Computed values

Task: estimate the transition-state theory on r²SCAN+rVV10 result for tetrakis(dimethylamido)hafnium adsorbed on a full inhibitor layer of dichlorodimethylsilane (bound by SiMe2Cl2 + H* → SiC2H6Cl* + HCl; 2.8 per nm²), less one molecule per cell, on a-SiO2 (4.1 OH/nm²) (supercell area 1.45 nm², p_gas = 10 Pa) (remark: not checked against measurements; one patch of a glass that a learned potential made; the slab has a lower form; with estimated vibrations).
Answer: log10 θeq of the intact molecule at 250 °C, neglecting reactions -8.3

Q: What does transition-state theory on HSE06-D3(BJ)//r²SCAN+rVV10 give for trichloro(cyclopentadienyl)hafnium adsorbed on a full inhibitor layer of acetic acid (bound by AcOH + NH2* → C2H3O2* + NH3; 4.3 per nm²) on amorphous Si3N4 with 4.3×10¹⁴ cm⁻² NH2 and 4.3×10¹⁴ cm⁻² NH (supercell area 1.16 nm², p_gas = 10 Pa) (remark: not checked against measurements; one patch of a glass that a learned potential made; the slab has a lower form; with estimated vibrations)?
A: The log10 θeq of the intact molecule at 250 °C, neglecting reactions is -6.9.

Task: estimate the transition-state theory on rev-vdW-DF2//r²SCAN+rVV10 result for H2O adsorbed on a full inhibitor layer of butanethiol (bound by BuSH → C4H9* + S* + ½ H2; 2.7 per nm²) on bare tungsten(110) (supercell area 1.48 nm², p_gas = 10 Pa) (remark: r2SCAN+rVV10 missed its lab check on layers' densities and losses; includes a rearrangement of the surface).
Answer: log10 θeq of the intact molecule at 250 °C, neglecting reactions -8.2

Q: What does transition-state theory on rev-vdW-DF2//r²SCAN+rVV10 give for (1,3-cyclohexadiene)(p-cymene)ruthenium adsorbed on a full inhibitor layer of aniline (bound by aniline → C6H6N* + ½ H2; 1.9 per nm²), less one molecule per cell, on bare ruthenium(0001) (supercell area 1.57 nm², p_gas = 10 Pa) (remark: not checked against measurements; crowded by its periodic images; with estimated vibrations)?
A: The log10 θeq of the intact molecule at 250 °C, neglecting reactions is 0.0.

Task: estimate the transition-state theory on optB88-vdW//r²SCAN+rVV10 result for MoCl5 adsorbed on a full inhibitor layer of methanesulfonic acid (bound by MeSO3H + OH* → CH3SO3* + H2O; 3.6 per nm²), less one molecule per cell, on a-Al2O3 (7.2 OH/nm²) (supercell area 1.11 nm², p_gas = 10 Pa) (remark: not checked against measurements; one patch of a glass that a learned potential made; the adsorbed precursor has a lower state, perhaps behind a barrier; the slab has a lower form; with estimated vibrations).
Answer: log10 θeq of the intact molecule at 400 °C, neglecting reactions -4.3